Computed values

Formula; System; Method; Remark; Result
Ru(0001) (clean surface); "reaction [C4H9S]* + CoCp2 → C5H5* + [C4H9S]Co(C5H5) (CoCp2 = bis(cyclopentadienyl)cobalt) at a full inhibitor layer of butanethiol (bound by BuSH → C4H9S* + ½ H2; 5.7 per nm²), less one molecule per cell,, 1.57 nm² cell"; rev-vdW-DF2//r2SCAN+rVV10; "not checked against measurements; from a constrained structure, not a true saddle; the true top may be higher"; "ETS relative to the separated reactants 1.52 eV; transition-state energy relative to the adsorbed state 1.98 eV"
bare Mo(110); "reaction Ru(acac)2(CO)2 → C12H13O6Ru* + H* (by C-H scission; Ru(acac)2(CO)2 = bis(acetylacetonato)dicarbonylruthenium), 1.54 nm² cell"; RPBE//r2SCAN+rVV10; "r2SCAN+rVV10 missed its lab check on barriers; a lower path may exist"; ETS relative to the separated reactants -0.62 eV
amorphous HfO2 with 6.7 OH per nm²; "HfCl4 adsorbed on a full inhibitor layer of butyl(dimethylamino)dimethylsilane (bound by SiMe2(nBu)(NMe2) + H* → SiC6H15* + C2H7N; 2.5 per nm²), 1.19 nm² cell"; transition-state theory on r2SCAN+rVV10; "not checked against measurements; one patch of a glass that a learned potential made; with estimated vibrations"; "Arrhenius E_des for intact molecular desorption at 250 °C 0.36 eV; log10 of the prefactor of molecular desorption in s⁻¹ at 250 °C 16.5; log10 of the first-order rate constant for molecular desorption in s⁻¹ at 150 °C 12.1; log10 of the first-order rate constant for molecular desorption in s⁻¹ at 250 °C 13.0"
W(110) (clean surface); "reaction WOCl4 → WOCl3* + Cl* at a full inhibitor layer of (dimethylamino)trimethylsilane (bound by SiMe3(NMe2) → SiC5H14N* + ½ H2; 2.0 per nm²), 1.48 nm² cell, gas at 10 Pa"; transition-state theory on optB88-vdW//r2SCAN+rVV10; "not checked against measurements; from a constrained structure, not a true saddle; may include the layer's own decomposition; with estimated vibrations"; log10 of the reactive sticking probability at 400 °C 0.0
amorphous SiO2 with 4.1 OH per nm²; "HfCl4 adsorbed on a full inhibitor layer of (tert-butyl)(dimethylamino)dimethylsilane (bound by SiMe2(tBu)(NMe2) + H* → SiC6H15* + C2H7N; 2.1 per nm²), 1.45 nm² cell"; rev-vdW-DF2//r2SCAN+rVV10; "not checked against measurements; one patch of a glass that a learned potential made; the slab has a lower form"; molecular adsorption energy, E(surface + molecule) − E(surface) − E(molecule) -0.52 eV
TiN(111), with a full layer of O in the places of the next N, and H on one O in three; reaction O-H* + Ru(acac)2(CO)2 → O-Ru(acac)(CO)2* + Hacac (Ru(acac)2(CO)2 = bis(acetylacetonato)dicarbonylruthenium), 1.62 nm² cell, gas at 10 Pa; transition-state theory on r2SCAN+rVV10; "this method missed its lab check on sticking probabilities; from a constrained structure, not a true saddle; its electronic state is in doubt; with estimated vibrations"; "Arrhenius activation energy of the surface reaction starting from the adsorbed state at 250 °C 0.77 eV; log10 A (s⁻¹), reaction from the adsorbed state, 250 °C 11.1; log10 of the forward rate constant from the adsorbed state (s⁻¹) at 250 °C 3.7; log10 of the reactive sticking probability at 250 °C -8.3"
amorphous Al2O3 surface with an OH density of 7.2 nm⁻²; "reaction C6H15Si* + H2 → C6H16Si + H* at a full inhibitor layer of butyl(dimethylamino)dimethylsilane (bound by SiMe2(nBu)(NMe2) + H* → SiC6H15* + C2H7N; 2.7 per nm²), 1.11 nm² cell, gas at 10 Pa"; transition-state theory on HSE06-D3(BJ)//r2SCAN+rVV10; "r2SCAN+rVV10 missed its lab check on layers' densities and losses; one patch of a glass that a learned potential made; the slab has a lower form; with estimated vibrations"; log10 of the forward rate constant from the adsorbed state (s⁻¹) at 250 °C -10.0
Co(0001) (clean surface); reaction Hf(MeCp)2Me2 → Hf(MeCp)2Me* + Me* (Hf(MeCp)2Me2 = dimethylbis(methylcyclopentadienyl)hafnium), 1.47 nm² cell; rev-vdW-DF2//r2SCAN+rVV10; not checked against measurements; energy of the adsorbed products relative to the separated reactants, with surface annealing -1.83 eV
H-terminated Si(110) (one H per top-layer Si atom); reaction Si-H* + RuCp2 → Si-Ru(C5H5)* + CpH (RuCp2 = bis(cyclopentadienyl)ruthenium), 1.25 nm² cell; HSE06-D3(BJ)//r2SCAN+rVV10; "not checked against measurements; other bonds change too"; ΔE_rxn (separated reactants → separated products) 1.04 eV
AlN(0001), with NH2 on three in four of the top Al atoms and NH3 on the rest, carrying the product of N-H* + Ru(acac)3 → N-Ru(acac)2* + Hacac; reaction Ru(acac)2* + H2 → RuH(acac)* + Hacac, 1.00 nm² cell; rev-vdW-DF2//r2SCAN+rVV10; "not checked against measurements; the polar slab has an unscreened field; the precursor's own reaction is doubtful"; ΔE_rxn (separated reactants → separated products) 0.45 eV
uncovered cubic TaN(100) in a distorted form; reaction Ru(dmbd)(CO)3 → Ru(dmbd)(CO)2* + CO* (Ru(dmbd)(CO)3 = tricarbonyl(2,3-dimethylbutadiene)ruthenium), 1.54 nm² cell; r2SCAN+rVV10; "this method missed its lab check on barriers; a lower path may exist; a structure isn't fully relaxed; an unconfirmed saddle; the ideal slab's distortion is peculiar to this cell"; ETS relative to the separated reactants -2.49 eV
amorphous Si3N4 with 4.3 NH2 and 4.3 NH per nm²; "reaction C8H18O3P* + H2O → OctPO3H2 + OH* at a full inhibitor layer of octylphosphonic acid (bound by OctPO3H2 + NH2* → PC8H18O3* + NH3; 4.3 per nm²), 1.16 nm² cell, gas at 10 Pa"; transition-state theory on optB88-vdW//r2SCAN+rVV10; "r2SCAN+rVV10 missed its lab check on layers' densities and losses; its edge-sharing tetrahedra may be unusually reactive; one patch of a glass that a learned potential made; the slab has a lower form"; "log10 of the site-normalized net reaction rate in s⁻¹ at 150 °C, with competing channels neglected -18.1; log10 of the site-normalized net reaction rate in s⁻¹ at 250 °C, with competing channels neglected -12.5; log10 of the site-normalized net reaction rate in s⁻¹ at 350 °C, with competing channels neglected -8.8; log10 of the site-normalized net reaction rate in s⁻¹ at 450 °C, with competing channels neglected -6.2"
Cu(111) (clean surface); "H2 adsorbed on a full inhibitor layer of butanoic acid (bound by nPrCOOH → C4H7O2* + ½ H2; 6.1 per nm²), 1.48 nm² cell"; RPBE//r2SCAN+rVV10; r2SCAN+rVV10 missed its lab check on layers' densities and losses; molecular adsorption energy, E(surface + molecule) − E(surface) − E(molecule) 0.46 eV
a-MoO3 surface (4.1 OH nm⁻²) representing the native oxide of molybdenum; reaction O-H* + Ru(cymene)(chd) → O-Ru(cymene)(chd·H)* (Ru(cymene)(chd) = (1,3-cyclohexadiene)(p-cymene)ruthenium), 1.46 nm² cell; rev-vdW-DF2//r2SCAN+rVV10; "not checked against measurements; one patch of a glass that a learned potential made"; energy of the adsorbed products relative to the separated reactants, with surface annealing -1.05 eV
bare WC(0001), ending in W; bis(cyclopentadienyl)ruthenium adsorbed, 0.88 nm² cell; transition-state theory on optB88-vdW//r2SCAN+rVV10; "not checked against measurements; a lower, reacted state exists; the adsorbed molecule has a nearly broken bond"; "Arrhenius E_des for intact molecular desorption at 250 °C 1.99 eV; log10 of the first-order rate constant for molecular desorption in s⁻¹ at 150 °C -5.2; log10 of the first-order rate constant for molecular desorption in s⁻¹ at 250 °C -0.6; log10 of the first-order rate constant for molecular desorption in s⁻¹ at 350 °C 2.5; log10 of the first-order rate constant for molecular desorption in s⁻¹ at 450 °C 4.6"
amorphous WO3 with 4.1 OH per nm² (a model of tungsten's native oxide); reaction O-H* + Mo(MeCp)(CO)2(NO) → O-Mo(CO)2(NO)* + MeCpH (Mo(MeCp)(CO)2(NO) = dicarbonyl(methylcyclopentadienyl)(nitrosyl)molybdenum), 1.46 nm² cell; HSE06-D3(BJ)//r2SCAN+rVV10; "not checked against measurements; one patch of a glass that a learned potential made"; "final-state energy with products adsorbed, relative to reactants at infinite separation -0.70 eV; ΔE_rxn (separated reactants → separated products) -0.07 eV; product desorption energy 0.63 eV"
OH-terminated disordered RuO2 layer on Ru(0001) at 3.8 OH/nm², modelling native ruthenium oxide; bis(ethylcyclopentadienyl)ruthenium adsorbed, 1.57 nm² cell, gas at 10 Pa; transition-state theory on r2SCAN+rVV10; "not checked against measurements; one patch of a glass that a learned potential made"; log10(equilibrium coverage) of the molecularly adsorbed species at 250 °C, as a fraction of sites and with reactions neglected -1.9
bare Ta(110); (dimethylamino)trimethylsilane adsorbed, 1.23 nm² cell; transition-state theory on optB88-vdW//r2SCAN+rVV10; not checked against measurements; "Arrhenius E_des for intact molecular desorption at 250 °C 0.97 eV; log10 of the first-order rate constant for molecular desorption in s⁻¹ at 150 °C 6.8; log10 of the first-order rate constant for molecular desorption in s⁻¹ at 250 °C 9.1; log10 of the first-order rate constant for molecular desorption in s⁻¹ at 350 °C 10.5; log10 of the first-order rate constant for molecular desorption in s⁻¹ at 450 °C 11.6"
amorphous InGaZnO4 surface with an OH density of 6.9 nm⁻²; "reaction HfCp(NMe2)3 → Hf(C5H5)(NMe2)2* + NMe2* (with further changes of bonds; HfCp(NMe2)3 = (cyclopentadienyl)tris(dimethylamido)hafnium), 1.16 nm² cell"; r2SCAN+rVV10; "crowded by its periodic images; one patch of a glass that a learned potential made; the slab has a lower form"; "dTS(Hf–O) of the bond formed in the reaction 2.08 Å; dTS(N–Ga) of the bond formed in the reaction 2.02 Å; dTS(Hf–N) of the bond cleaved in the reaction 3.73 Å; lower bound on ν_imag of the transition state 478 cm^-1"
hydroxylated w-ZnO(0001) with 5.6 bridging OH nm⁻²; "reaction Hf(NMe2)4 → Hf(NMe2)3* + NMe2* (Hf(NMe2)4 = tetrakis(dimethylamido)hafnium) at a full inhibitor layer of butanethiol (bound by BuSH + OH* → C4H9S* + H2O; 5.5 per nm²), 1.44 nm² cell, gas at 10 Pa"; transition-state theory on rev-vdW-DF2//r2SCAN+rVV10; "not checked against measurements; from a constrained structure, not a true saddle; the final products' energy is unknown; the polar slab has an unscreened field; with estimated vibrations"; "log10 of the site-normalized net reaction rate in s⁻¹ at 150 °C, with competing channels neglected -128.6; log10 of the site-normalized net reaction rate in s⁻¹ at 250 °C, with competing channels neglected -105.5; log10 of the site-normalized net reaction rate in s⁻¹ at 350 °C, with competing channels neglected -89.8"
bare Ru(0001) vs. hydroxylated m-ZrO2(-111), σ(μ-OH) = 4.5 nm⁻²; initial uptake of (1,3-cyclohexadiene)(p-cymene)ruthenium with no inhibitor, precursor at 10 Pa; transition-state theory on optB88-vdW//r2SCAN+rVV10 (no better than guessing on published processes); "r2SCAN+rVV10 missed its lab check on sticking probabilities; first steps on ideal surfaces, not a film's selectivity; the limits are for a further step that takes 1 s or no time; this approach missed its lab check on selectivity; uptake on Ru(0001) may be too high; uptake on ZrO2 may be too low"; "lower bound on log10 of the ratio of uptake rates, Ru(0001) to ZrO2, at 150 °C 2.5; lower bound on log10 of the ratio of uptake rates, Ru(0001) to ZrO2, at 250 °C 3.0; lower bound on log10 of the ratio of uptake rates, Ru(0001) to ZrO2, at 350 °C 3.4; upper limit of log10(R_Ru(0001)/R_ZrO2) for uptake at 150 °C 10.1; upper limit of log10(R_Ru(0001)/R_ZrO2) for uptake at 250 °C 11.6; upper limit of log10(R_Ru(0001)/R_ZrO2) for uptake at 350 °C 12.8"
H-terminated Si0.5Ge0.5(100)-(2×1) (one H per dimer atom); reaction Si-H* + Ru(dmbd)(CO)3 → Si-Ru(CO)3(dmbd·H)* (Ru(dmbd)(CO)3 = tricarbonyl(2,3-dimethylbutadiene)ruthenium), 1.22 nm² cell, gas at 10 Pa; transition-state theory on HSE06-D3(BJ)//r2SCAN+rVV10; "r2SCAN+rVV10 missed its lab check on sticking probabilities; one random arrangement of the alloy; the saddle may be that of another motion; with estimated vibrations"; log10 of the forward rate constant from the adsorbed state (s⁻¹) at 250 °C -0.9